Computed values

Ni2Pt3Ag (#164) by r²SCAN -> states at Fermi level with spin-orbit coupling 0.66 per eV per atom
MgPt4In3 (#139) by r²SCAN -> states at Fermi level with spin-orbit coupling 0.28 per eV per atom
SrAg2SiTe4 (#23) by r2SCAN+rVV10 -> states at Fermi level with spin-orbit coupling 0.02 per eV per atom
PtGeSb (#14) by r²SCAN -> states at Fermi level with spin-orbit coupling 0.018 per eV per atom
NaU2Se6 (#71) by r2SCAN+rVV10 -> states at Fermi level with spin-orbit coupling 0.20 per eV per atom
Ca3SbO6 (#148) by r²SCAN -> states at Fermi level with spin-orbit coupling 0.69 per eV per atom
KPu2Cl6 (#162) by r2SCAN+rVV10 -> states at Fermi level with spin-orbit coupling 0.72 per eV per atom
Pt6InGe (P4/mmm) by r²SCAN -> states at Fermi level with spin-orbit coupling 0.43 per eV per atom
Ca6Sb3O2 (#139) by r2SCAN+rVV10 -> states at Fermi level with spin-orbit coupling 0.39 per eV per atom
ZrTiSn (I4/mmm) by r²SCAN -> states at Fermi level with spin-orbit coupling 0.52 per eV per atom
KHgCdF6 (#149) by r²SCAN -> states at Fermi level with spin-orbit coupling 0.79 per eV per atom
Sc5MgPt6 (Immm) by r²SCAN -> states at Fermi level with spin-orbit coupling 0.46 per eV per atom, cohesive energy with spin-orbit coupling 5.61 eV/atom